Relaxed structures from a DFT study of interstitial Ag at the Zn core of the 30° Shockley partial in ZnS (F-43m)

They can include metastable forms and reference structures, such as a clean host or a free molecule. Learned potentials proposed many of the starting structures, and made any amorphous part.

The defect in the dipole's cell (AgS288Zn288, charge +1), relaxed in r2SCAN:
577
Lattice="20.4859 -18.6917 0.9476 19.2474 18.6917 -1.1336 0 0 15.2456" pbc="T T T"
Zn 25.905 9.789 -0.55
Zn 23.712 6.695 -0.464
S 10.462 8.91 -0.534
S 23.708 8.999 -0.46
S 25.899 12.092 -0.5
S 14.912 5.802 -0.39
S 21.545 5.867 -0.379
Zn 17.104 6.586 -0.361
S 17.104 8.925 -0.392
Zn 12.674 9.667 -0.445
Zn 19.3 9.723 -0.397
S 12.701 12.028 -0.44
S 19.318 12.054 -0.375
Zn 14.92 12.795 -0.38
Zn 21.521 12.86 -0.408
S 21.555 15.186 -0.341
Zn 17.19 15.94 -0.303
Zn 19.572 0.401 -0.1
Zn 12.99 0.328 -0.015
S 22.009 -3.497 0.106
Zn 17.553 -2.727 0.1
Zn 24.192 -2.745 0.119
S 15.391 -3.515 0.173
S 26.534 -6.599 0.251
Zn 28.75 -5.849 0.345
S 28.758 -3.448 0.283
S 13.266 -6.647 0.353
Zn 11.036 -2.725 0.39
Zn 8.86 -5.825 0.546
S 8.841 -3.532 0.636
S 35.452 -3.549 0.631
Zn 31.009 -2.783 0.559
Zn 4.52 -2.696 0.739
S 4.584 -0.365 0.848
S 31.182 -0.401 0.796
S 37.783 -0.41 0.751
Zn 35.623 0.387 0.788
Zn 2.425 0.418 0.911
Zn 9.136 0.309 0.962
S 35.745 2.715 0.967
Zn 4.834 3.518 1.095
Zn 31.484 3.619 1.081
S 9.326 2.677 1.225
S 31.445 5.907 1.162
Zn 29.277 0.659 1.277
S 29.251 2.894 1.289
Zn 7.123 6.585 1.263
Zn 27.028 6.733 1.317
S 27.015 9.024 1.349
S 11.564 5.756 1.427
S 24.838 5.948 1.444
Zn 24.815 12.885 1.42
Zn 11.572 3.368 1.471
Zn 24.843 3.671 1.461
Zn 13.765 6.541 1.504
Zn 20.422 6.632 1.533
S 13.782 8.901 1.467
S 20.414 8.955 1.509
Zn 15.986 9.683 1.511
Zn 22.605 9.763 1.462
S 16.013 12.029 1.526
S 22.612 12.081 1.49
Zn 18.222 12.823 1.534
Zn 22.778 0.49 1.632
S 16.117 2.71 1.614
S 22.718 2.784 1.608
Zn 18.287 3.5 1.633
S 18.242 5.831 1.552
S 18.266 15.161 1.598
Zn 20.48 15.97 1.574
S 20.705 -0.396 1.835
S 27.345 -0.384 1.802
Zn 16.304 0.38 1.828
S 14.167 -0.41 1.895
S 23.082 -15.936 2.023
S 18.691 -3.502 2.016
S 25.37 -3.498 2.046
Zn 20.865 -2.736 1.991
Zn 18.71 -15.169 2.051
S 18.761 -12.837 2.123
S 25.374 -12.823 2.123
Zn 20.971 -12.052 2.101
S 20.986 -9.712 2.124
Zn 23.193 -8.952 2.135
S 16.558 -6.613 2.15
S 23.188 -6.598 2.105
Zn 25.397 -5.877 2.141
Zn 18.742 -5.834 2.096
Zn 14.259 -2.726 2.075
Zn 14.415 -12.031 2.199
S 14.393 -9.726 2.242
S 27.626 -9.737 2.208
Zn 16.586 -8.932 2.164
Zn 27.578 -2.791 2.156
Zn 29.845 -8.998 2.304
S 29.86 -6.617 2.265
Zn 12.162 -5.859 2.267
S 12.127 -3.575 2.26
Zn 9.978 -8.912 2.379
S 9.958 -6.617 2.436
Zn 32.09 -5.895 2.406
S 32.125 -3.528 2.461
Zn 34.371 -2.774 2.538
S 5.582 -3.494 2.631
Zn 7.797 -2.686 2.564
S 7.835 -0.381 2.749
S 34.507 -0.425 2.68
Zn 32.392 0.435 2.702
Zn 38.885 0.399 2.667
S 1.319 -0.383 2.809
Zn 5.706 0.413 2.759
Zn 34.702 3.53 2.883
S 32.48 2.743 2.971
S 5.929 2.752 3.002
Zn 25.858 0.729 3.097
Zn 8.201 3.433 3.115
Zn 30.359 6.702 3.084
Zn 28.144 3.696 3.183
S 8.221 5.807 3.175
S 28.139 5.968 3.216
Zn 10.448 6.533 3.315
S 10.461 8.909 3.272
Zn 25.905 9.788 3.271
S 25.898 12.09 3.316
S 12.765 2.668 3.419
S 25.963 2.921 3.398
S 14.911 5.804 3.421
S 21.552 5.858 3.443
Zn 23.724 6.674 3.384
S 17.103 8.926 3.419
S 23.713 8.983 3.364
Zn 12.673 9.669 3.365
Zn 19.299 9.722 3.417
S 12.697 12.03 3.369
S 19.317 12.054 3.436
Zn 14.917 12.796 3.43
Zn 21.52 12.86 3.404
Zn 14.947 3.456 3.499
Zn 21.584 3.545 3.525
Zn 17.103 6.587 3.452
S 21.554 15.186 3.47
Zn 17.187 15.94 3.509
S 19.435 2.725 3.555
S 10.932 -0.536 3.697
S 17.445 -0.397 3.749
S 23.932 -0.399 3.683
Zn 19.59 0.406 3.739
Zn 12.989 0.33 3.797
Zn 21.997 -15.163 3.933
S 21.996 -3.507 3.928
Zn 24.185 -2.863 3.91
Zn 17.556 -2.724 3.915
S 19.777 -15.957 3.952
S 22.06 -12.822 4.004
Zn 24.279 -12.059 4.028
Zn 17.682 -12.049 4.035
S 24.304 -9.704 4.046
Zn 19.88 -8.945 4.031
S 19.862 -6.609 4.007
Zn 22.054 -5.862 4.005
S 15.394 -3.513 3.984
S 15.477 -12.845 4.095
S 17.682 -9.723 4.066
Zn 26.524 -8.973 4.105
S 26.537 -6.594 4.064
Zn 15.441 -5.828 4.059
S 28.767 -3.447 4.096
Zn 13.293 -8.943 4.158
S 13.268 -6.644 4.165
Zn 28.758 -5.856 4.158
Zn 11.035 -2.725 4.202
S 11.083 -9.695 4.272
Zn 8.859 -5.825 4.36
S 8.841 -3.533 4.449
S 35.447 -3.547 4.443
Zn 31.025 -2.778 4.364
Zn 4.519 -2.697 4.55
S 31.233 -0.403 4.57
S 37.777 -0.41 4.564
Zn 35.615 0.385 4.605
S 4.583 -0.366 4.659
Zn 2.424 0.417 4.723
Zn 9.135 0.309 4.773
S 35.74 2.713 4.781
Zn 4.833 3.516 4.906
Zn 31.467 3.61 4.892
S 9.325 2.676 5.036
S 31.442 5.9 4.974
Zn 29.349 0.679 5.08
S 29.222 2.901 5.083
Zn 7.122 6.58 5.074
Zn 27.023 6.712 5.149
S 11.563 5.756 5.237
S 27.012 9.006 5.166
Zn 24.814 12.884 5.234
Ag 25.775 -0.773 5.258
Zn 11.571 3.367 5.282
S 24.85 5.879 5.284
Zn 13.764 6.542 5.315
S 13.779 8.902 5.277
S 20.412 8.952 5.321
Zn 15.984 9.684 5.321
Zn 22.603 9.761 5.276
S 16.011 12.03 5.336
S 22.611 12.078 5.303
Zn 18.22 12.823 5.345
S 16.117 2.709 5.425
S 22.72 2.747 5.442
Zn 24.857 3.578 5.391
S 18.24 5.829 5.364
Zn 20.421 6.628 5.351
S 18.264 15.161 5.408
Zn 20.479 15.97 5.385
Zn 18.288 3.499 5.451
Zn 16.305 0.378 5.64
S 14.167 -0.411 5.705
S 20.722 -0.402 5.658
Zn 22.832 0.457 5.669
S 23.081 -15.938 5.835
S 18.689 -3.505 5.828
Zn 20.861 -2.735 5.832
Zn 18.706 -15.17 5.864
S 18.76 -12.838 5.935
S 25.372 -12.826 5.934
Zn 20.969 -12.051 5.913
S 20.988 -9.71 5.937
Zn 23.195 -8.949 5.95
S 23.198 -6.589 5.92
Zn 18.74 -5.836 5.912
S 25.428 -3.472 5.898
Zn 14.258 -2.727 5.886
Zn 14.411 -12.036 6.012
S 27.624 -9.743 6.02
Zn 16.584 -8.935 5.977
S 16.557 -6.615 5.962
Zn 25.415 -5.9 5.969
S 14.391 -9.73 6.054
Zn 29.845 -9.011 6.114
S 29.859 -6.633 6.078
Zn 12.16 -5.862 6.079
S 12.126 -3.578 6.071
Zn 27.756 -2.881 6.089
Zn 9.973 -8.921 6.194
S 9.955 -6.624 6.249
Zn 32.085 -5.898 6.219
S 32.119 -3.532 6.276
S 27.91 -0.477 6.334
S 5.581 -3.496 6.443
Zn 34.366 -2.777 6.352
Zn 7.796 -2.687 6.376
S 34.496 -0.429 6.5
Zn 32.365 0.406 6.54
Zn 38.881 0.397 6.48
S 1.317 -0.384 6.62
S 7.835 -0.382 6.561
Zn 5.705 0.411 6.571
Zn 34.684 3.519 6.694
S 32.462 2.722 6.78
S 5.929 2.75 6.813
Zn 8.2 3.43 6.927
Zn 30.349 6.682 6.899
Zn 28.121 3.644 7.046
S 8.22 5.804 6.987
S 28.137 5.924 7.035
Zn 10.447 6.528 7.127
S 10.459 8.903 7.086
Zn 25.903 9.781 7.085
S 25.897 12.084 7.128
S 12.764 2.666 7.23
S 14.909 5.803 7.231
Zn 23.725 6.664 7.194
S 17.1 8.926 7.23
S 23.712 8.974 7.173
Zn 12.67 9.666 7.177
Zn 19.297 9.722 7.227
S 12.697 12.028 7.18
S 19.315 12.053 7.247
Zn 14.916 12.796 7.242
Zn 21.518 12.859 7.215
S 26.004 2.736 7.272
Zn 14.945 3.455 7.309
S 21.551 5.849 7.256
Zn 17.101 6.587 7.263
S 21.552 15.185 7.281
Zn 17.185 15.94 7.32
S 19.435 2.72 7.368
Zn 21.589 3.534 7.356
S 10.931 -0.538 7.508
S 17.442 -0.4 7.561
S 24.047 -0.397 7.571
Zn 12.989 0.328 7.608
Zn 19.59 0.397 7.554
Zn 21.994 -15.166 7.744
S 22.016 -3.501 7.735
Zn 17.552 -2.727 7.728
S 19.774 -15.959 7.763
S 22.057 -12.826 7.816
Zn 17.676 -12.053 7.847
Zn 24.276 -12.065 7.839
Zn 19.878 -8.945 7.844
S 19.865 -6.608 7.817
Zn 22.057 -5.849 7.823
S 15.391 -3.517 7.796
Zn 24.203 -2.769 7.798
Zn 26.186 0.486 7.795
S 15.47 -12.853 7.907
S 17.68 -9.726 7.877
S 24.299 -9.713 7.858
Zn 26.519 -8.987 7.921
S 26.533 -6.616 7.891
Zn 15.437 -5.833 7.871
Zn 13.287 -8.952 7.97
S 13.265 -6.652 7.977
Zn 28.77 -5.937 8.008
S 28.818 -3.572 8.017
Zn 11.034 -2.727 8.014
S 11.078 -9.712 8.084
Zn 8.857 -5.829 8.172
Zn 31.042 -2.803 8.205
S 8.84 -3.536 8.26
S 35.447 -3.548 8.256
Zn 4.518 -2.698 8.362
S 31.204 -0.43 8.426
S 37.774 -0.41 8.377
Zn 35.609 0.381 8.422
S 4.582 -0.367 8.471
Zn 2.423 0.416 8.534
Zn 9.135 0.307 8.585
S 35.735 2.71 8.59
Zn 4.833 3.514 8.718
Zn 31.447 3.579 8.707
Zn 29.206 0.539 8.766
S 9.325 2.674 8.848
S 31.435 5.875 8.786
S 29.235 2.806 8.907
Zn 7.12 6.575 8.887
S 11.562 5.754 9.05
Zn 27.024 6.698 8.956
S 27.012 8.995 8.976
Zn 24.812 12.882 9.044
Zn 11.57 3.365 9.093
S 24.85 5.87 9.089
Zn 13.762 6.54 9.126
S 13.778 8.9 9.089
S 20.41 8.951 9.13
Zn 15.982 9.683 9.132
Zn 22.602 9.758 9.083
S 16.011 12.029 9.147
S 22.61 12.076 9.112
S 16.115 2.708 9.236
Zn 24.877 3.567 9.172
S 18.238 5.828 9.174
Zn 20.42 6.626 9.159
Zn 18.219 12.824 9.156
S 18.264 15.161 9.219
Zn 20.478 15.971 9.195
S 22.733 2.727 9.253
Zn 18.287 3.496 9.26
S 14.166 -0.413 9.516
S 20.733 -0.4 9.463
Zn 16.304 0.376 9.45
Zn 22.874 0.416 9.48
S 23.08 -15.939 9.646
S 18.69 -3.506 9.637
Zn 20.864 -2.734 9.631
Zn 18.701 -15.173 9.674
S 18.756 -12.842 9.746
S 25.371 -12.829 9.746
Zn 20.966 -12.056 9.725
S 20.982 -9.717 9.748
S 23.186 -6.606 9.732
Zn 18.739 -5.837 9.721
S 25.364 -3.507 9.702
Zn 14.257 -2.729 9.697
S 27.348 -0.412 9.653
Zn 14.4 -12.047 9.823
S 27.624 -9.75 9.835
Zn 23.188 -8.956 9.762
Zn 16.579 -8.94 9.788
S 16.555 -6.619 9.772
Zn 25.391 -5.87 9.783
Zn 27.575 -2.785 9.811
S 14.386 -9.74 9.865
Zn 29.85 -9.033 9.941
S 29.876 -6.666 9.922
Zn 12.158 -5.866 9.89
S 12.124 -3.582 9.882
Zn 9.971 -8.927 10.004
Zn 32.094 -5.91 10.04
S 9.954 -6.63 10.059
S 32.139 -3.546 10.111
Zn 34.374 -2.776 10.171
Zn 7.795 -2.688 10.186
S 5.58 -3.497 10.254
S 34.487 -0.427 10.316
Zn 32.354 0.417 10.348
Zn 38.881 0.398 10.29
S 1.317 -0.383 10.432
S 7.834 -0.383 10.372
Zn 5.705 0.411 10.381
Zn 34.689 3.521 10.506
S 32.471 2.728 10.599
S 5.929 2.75 10.625
Zn 8.201 3.429 10.739
Zn 30.347 6.677 10.705
Zn 28.124 3.618 10.826
S 8.221 5.802 10.8
S 28.141 5.907 10.841
Zn 10.45 6.523 10.944
S 10.466 8.895 10.91
Zn 25.902 9.779 10.89
S 25.897 12.083 10.937
S 12.762 2.665 11.041
S 14.908 5.803 11.042
Zn 23.723 6.662 10.992
S 17.1 8.926 11.04
S 23.711 8.974 10.98
Zn 12.675 9.662 10.993
Zn 19.295 9.724 11.035
S 12.705 12.022 11.001
Zn 21.518 12.862 11.022
S 25.998 2.752 11.081
Zn 14.944 3.454 11.119
Zn 21.596 3.528 11.147
S 21.549 5.847 11.062
Zn 17.099 6.586 11.072
S 19.315 12.055 11.056
Zn 14.921 12.794 11.057
S 21.553 15.188 11.091
Zn 17.19 15.94 11.134
S 19.436 2.719 11.175
S 10.93 -0.54 11.318
S 17.443 -0.4 11.369
S 24.021 -0.403 11.377
Zn 12.987 0.327 11.418
Zn 19.594 0.394 11.351
Zn 26.139 0.463 11.438
S 22.008 -3.502 11.545
Zn 17.553 -2.727 11.535
S 19.774 -15.959 11.573
Zn 21.995 -15.166 11.555
S 22.058 -12.826 11.627
S 19.861 -6.61 11.629
Zn 22.053 -5.847 11.629
S 15.391 -3.518 11.606
Zn 24.195 -2.748 11.577
S 15.472 -12.852 11.718
Zn 17.676 -12.053 11.658
Zn 24.277 -12.063 11.651
S 17.678 -9.726 11.688
S 24.302 -9.711 11.669
Zn 26.521 -8.973 11.73
Zn 19.876 -8.945 11.654
S 26.531 -6.604 11.695
Zn 15.437 -5.833 11.68
S 28.767 -3.475 11.731
Zn 13.286 -8.954 11.779
S 13.264 -6.653 11.787
Zn 28.75 -5.864 11.789
Zn 11.034 -2.728 11.824
S 11.077 -9.716 11.894
Zn 8.857 -5.829 11.981
Zn 31.01 -2.792 12
S 8.839 -3.537 12.071
S 35.454 -3.55 12.072
Zn 4.519 -2.696 12.172
S 31.19 -0.414 12.236
S 37.775 -0.41 12.188
Zn 35.61 0.383 12.229
S 4.583 -0.366 12.282
Zn 2.425 0.417 12.345
Zn 9.136 0.308 12.396
S 35.741 2.712 12.401
Zn 4.834 3.516 12.529
Zn 31.47 3.605 12.519
S 31.443 5.896 12.598
Zn 29.271 0.627 12.716
S 9.326 2.674 12.66
S 29.249 2.869 12.736
Zn 7.123 6.582 12.697
Zn 27.024 6.701 12.752
S 27.013 8.998 12.782
Zn 11.572 3.364 12.907
S 11.565 5.752 12.866
S 24.847 5.884 12.894
Zn 13.765 6.538 12.94
S 13.783 8.898 12.904
S 20.41 8.956 12.938
Zn 15.987 9.682 12.946
Zn 22.599 9.768 12.885
S 22.609 12.084 12.92
Zn 24.813 12.886 12.852
S 16.114 2.708 13.045
Zn 24.867 3.581 12.957
S 18.237 5.829 12.983
Zn 20.416 6.633 12.958
S 16.016 12.027 12.961
Zn 18.223 12.823 12.969
S 18.269 15.16 13.032
Zn 20.482 15.971 13.008
S 22.727 2.735 13.06
Zn 18.285 3.497 13.062
Zn 22.867 0.415 13.23
S 14.164 -0.413 13.326
S 20.723 -0.396 13.275
S 27.358 -0.395 13.309
Zn 16.301 0.377 13.255
S 18.687 -3.505 13.449
Zn 20.859 -2.73 13.43
S 23.081 -15.937 13.457
Zn 18.705 -15.171 13.485
Zn 20.968 -12.053 13.535
S 23.188 -6.599 13.54
Zn 18.739 -5.835 13.531
S 25.364 -3.49 13.498
Zn 14.257 -2.729 13.507
S 18.759 -12.839 13.557
S 25.373 -12.826 13.557
Zn 14.41 -12.037 13.634
S 20.985 -9.714 13.559
S 27.627 -9.742 13.643
Zn 16.582 -8.936 13.598
Zn 23.191 -8.95 13.57
S 16.555 -6.616 13.584
Zn 25.393 -5.856 13.582
Zn 27.577 -2.774 13.583
S 14.39 -9.731 13.677
Zn 29.845 -9.003 13.743
S 29.861 -6.626 13.709
Zn 12.159 -5.864 13.7
S 12.125 -3.58 13.693
Zn 9.972 -8.924 13.812
Zn 32.088 -5.898 13.845
S 9.955 -6.627 13.869
S 32.123 -3.532 13.907
Zn 34.367 -2.775 13.977
Zn 7.796 -2.686 13.997
S 5.581 -3.494 14.064
S 34.489 -0.426 14.126
Zn 38.886 0.399 14.099
S 1.321 -0.383 14.243
S 7.835 -0.382 14.183
Zn 5.706 0.413 14.193
Zn 32.364 0.425 14.154
Zn 34.7 3.527 14.316
S 32.48 2.735 14.409
S 5.93 2.752 14.436
Zn 30.353 6.693 14.515
Zn 8.201 3.433 14.55
Zn 28.117 3.664 14.637
S 8.221 5.807 14.611
S 28.14 5.942 14.653
Zn 10.448 6.533 14.752
S 12.765 2.666 14.854
S 25.997 2.778 14.874
Zn 14.947 3.455 14.932
Zn 21.577 3.554 14.927
S 19.429 2.725 14.984
S 10.932 -0.536 15.131
Zn 26.154 0.479 15.081
S 17.431 -0.4 15.18
S 24.033 -0.392 15.153
S 19.778 -15.957 15.384
Zn 21.998 -15.164 15.366
S 22.06 -12.823 15.438
S 19.864 -6.606 15.44
Zn 22.056 -5.845 15.434
S 15.476 -12.847 15.53
Zn 24.279 -12.06 15.461
Zn 17.681 -12.049 15.469
S 17.682 -9.722 15.499
S 24.304 -9.707 15.479
Zn 26.523 -8.97 15.537
Zn 19.88 -8.942 15.464
Zn 15.439 -5.83 15.492
Zn 13.29 -8.947 15.591
S 11.08 -9.703 15.705
